Calculated properties

Calculations on a neutral native B interstitial in boron nitride (BN) (Cmc2$_{1}$, #36) (32-atom supercell at +1.6% (11$\bar{2}$0) epitaxial strain) with DFT-LDA (remark: doubtful: the moment doesn't fit the electron count, so bands are partly filled on this k-mesh) yield a calculated maximum gap around the Fermi energy of 1.817 eV and a calculated HOMO-LUMO gap of 0.000 eV. When undoped BN (h-BN, P63/mmc) is measured, the band gap is 5.97 eV (approximate).
With PET-OMat-S+D3(BJ) (machine-learned potential), we obtain for Al$_{3}$In$_{3}$Sb$_{2}$PAs$_{3}$ (P31m, #157) an incompressibility of 58 GPa.